Computed values

When the F-43m GaAs host with boron incorporated at 3.12% of the gallium lattice positions (6.9×10²⁰ cm⁻³) (periodic array of neutral dopants, at the undoped r2SCAN lattice, no spin-orbit coupling) is calculated with r2SCAN (remark: not checked against measurements), the number of itinerant carriers in the host bands per dopant is 0.00.